Computed values

r²SCAN+D3(BJ)-ATM gives the (10-10) surface of Ca3Pd2In3Ge (space group P-62m) (19.7 Å film) a calculated band gap Eg of 0.00 eV.